orthorhombic ferrous disulfide
functional: HSE06
calculated smallest valence-to-conduction band separation at the same k-point: 2.92 eV

nickel orthogermanate (Ni₂GeO₄) (Fd3̄m, no. 227), start: HSE06
functional: DFT (HSE06)
Eg (HSE06 starting point for G₀W₀): 3.90 eV

Ni₃K₄O₆ (P1, no. 1)
functional: r²SCAN+U
net spin moment: 0.0 μB per atom

Ni₂Co₃ (R3̄m, no. 166), (011̄2) surface
functional: r²SCAN
work function: 4.8 eV

BaSi₆N₈ (Imm2, no. 44)
functional: r²SCAN
volume per atom: 12 Å³/atom

Pb₂K₂Se₃ (C2/c, no. 15)
functional: HSE06
calculated smallest valence-to-conduction band separation at the same k-point: 2.02 eV

Mn₅O₈ (C2/m, no. 12)
functional: derived from the RPA on the spins' coupling (on r²SCAN+U's orbitals)
energy gain of the best antiparallel spin arrangement over parallel alignment in the random phase approximation: 30 meV per magnetic atom

HoFe5Al7 (Imm2)
functional: r²SCAN
formation enthalpy: -0.4 eV atom⁻¹

wurtsalt ZrZnN₂
functional: r²SCANh
volume per atom: 12 Å³/atom

SrLaNiRuO6 (Pc)
functional: r²SCAN
shear modulus μ: 71 GPa
elastic modulus: 186 GPa

Pb₂Rb₂S₃ (I2₁3, no. 199)
functional: r²SCAN+rVV10
density: 4.58 g cm⁻³
signed distance to the hull of all other phases (positive above): 40 meV/atom
cohesion energy: 3.36 eV atom⁻¹

Mn24Al5 (I-43m)
functional: PBEsol+DMFT at 600 K with a fixed double counting, paramagnetic
DMFT spectral gap in the paramagnetic state: 0.0 eV
instantaneous local moment (DFT+DMFT): 3.064 μ_B
long-time μ_loc (DMFT): 2.52 μ_B

Ni₃Sr₄O₉ (P321, no. 150)
functional: r²SCAN
remark: the magnetic order is undecided
highest magnetic moment on any atom: 1.62 μ_B
μ_0M_s: 0.04 T
magnetic energy difference ΔE = E_other − EFM (lowest-energy other order): 0.0 meV per magnetic atom

Al₂Fe₄Y₃ (P1̄, no. 2)
functional: r²SCAN
compression modulus: 82 GPa

CaSb₂Te₄ (R3̄m, no. 166)
functional: HSEsol
net spin moment: 0.0 μB per atom

Fe8Pt (I4/mmm), (109) surface
functional: r²SCAN
surface energy per unit area: 2.4 J/m2